DFT results

baddeleyite-type HfO2, defect pair of yttrium on the hafnium site and tin on the hafnium site, charge -1, atom: Y with 7 O at 2.17 to 2.37 Å, part of the defect | HSE06 ΔSCF on r2SCAN geometries (remark: such values missed their lab check, which had only other elements) | ΔEB(Y 3d) relative to Y_Hf (q = -1) 0.10 eV
α-Al2O3, defect pair of yttrium on the aluminum site and lanthanum on the aluminum site, charge 0, atom: Y with 10 O at 2.04 to 3.06 Å, part of the defect | HSE06 ΔSCF on r2SCAN geometries (remark: such values missed their lab check, which had only other elements) | ΔEB(Y 3d) relative to Y_Al (q = 0) 0.10 eV
A-La2O3, defect pair of yttrium on the lanthanum site and strontium on the lanthanum site, charge -1, atom: Y with 7 O at 2.22 to 2.76 Å, part of the defect | r2SCAN ΔSCF (remark: such values missed their lab check, which had only other elements) | ΔEB(Y 3d) relative to Y_La (q = 0) -0.17 eV | Y 3d BE shift due to initial-state effects, relative to the Y-on-La defect at q = 0 -0.17 eV | Y 3d XPS shift due to final-state effects (referenced to yttrium substituting for lanthanum in the 0 charge state) 0.00 eV
ZrSiO4 (space group I41/amd), P on Si's site next to Y on Zr's site, charge 0, atom: Y with 8 O at 2.22 to 2.44 Å, part of the defect | PBEsol ΔSCF on r2SCAN geometries (remark: such values missed their lab check, which had only other elements) | ΔEB(Y 3d) relative to Y_Zr (q = -1) 0.44 eV